When Sc₃NiZn₂ (space group Cmmm) is calculated with r2SCAN meta-GGA, the atomic volume is 17.5 Å³/atom.
We ran HSE06 hybrid DFT on Sr₃SiCl₂ (space group Immm) and found that its atomic volume is 31.8 Å³/atom.
When CoRuPt2Ni6Al6 (space group Imm2) is calculated with DFT (PBEsol), the atomic volume is 12.2 Å³/atom.
We ran DFT (PBEsol) on TiNi2Al (space group Fm-3m) and found that its atomic volume is 12.4 Å³/atom.
When VGaO₃ (space group Cmcm) is calculated with PET-OMat-S (machine-learned potential) (remark: not the ground state), the atomic volume is 10.6 Å³/atom.
When HfZrSe₃ (space group R-3) is calculated with DFT (PBEsol), the atomic volume is 22.5 Å³/atom.
We ran r2SCAN meta-GGA on IrRhCoNi (space group R3m) (remark: doubtful) and found that its atomic volume is 12.6 Å³/atom.
We ran PET-MAD-S 1.6 (machine-learned potential) on Pb₈Se₃Te₅ (space group P2/m) and found that its atomic volume is 33.1 Å³/atom.
When Zr₂Sn₂S₇Se (space group Pm) is calculated with HSE06+D3, the atomic volume is 24.0 Å³/atom.
We ran HSE06 hybrid DFT on Ti₂IrAl₈ (space group P4/mmm) and found that its atomic volume is 15.9 Å³/atom.
We ran SevenNet-l3i5 (machine-learned potential) on PdPtNi₄B₂ (space group Pm) and found that its atomic volume is 10.5 Å³/atom.
When La2Pt2Ga3Ge3 (space group C2) is calculated with r2SCAN meta-GGA, the atomic volume is 20.1 Å³/atom.
When TaCo (space group P2₁/m) is calculated with r2SCAN meta-GGA, the atomic volume is 14.1 Å³/atom.
We ran MACE-MPA-0+D3(BJ) (machine-learned potential) on Lu₅ScIrO₁₂ (space group P1) and found that its atomic volume is 12.4 Å³/atom.
We ran HSE06 hybrid DFT on Sr₂RuCoSi₂ (space group P-4m2) and found that its atomic volume is 24.2 Å³/atom.
We ran PET-MAD-S 1.6 (machine-learned potential) on WMo (space group Fd-3m) and found that its atomic volume is 15.8 Å³/atom.
We ran SevenNet-0 (machine-learned potential) on Cu3InSe4 (space group I-42m) and found that its atomic volume is 23.2 Å³/atom.
When CaBiO₂Cl (space group P2₁/m) is calculated with HSE06 hybrid DFT, the atomic volume is 20.0 Å³/atom.
When Bi₄Te₄SO (space group P2/m) is calculated with SCAN+rVV10, the atomic volume is 29.5 Å³/atom.
When MgZnO₂ (space group I4₁/amd) is calculated with rigid-ion Morse (force field), the atomic volume is 9.3 Å³/atom.
When Zr₅Ni₂Pt (space group P-4m2) is calculated with r2SCAN meta-GGA, the atomic volume is 18.2 Å³/atom.
We ran DFT-LDA on BaPbHf₂O₆ (space group Imm2) and found that its atomic volume is 13.7 Å³/atom.
When Y₆Bi₅Te (space group C2/m) is calculated with DFT (PBEsol), the atomic volume is 30.0 Å³/atom.
We ran r2SCAN+rVV10 on MgZr₄Rh₅ (space group P4/mmm) and found that its atomic volume is 17.0 Å³/atom.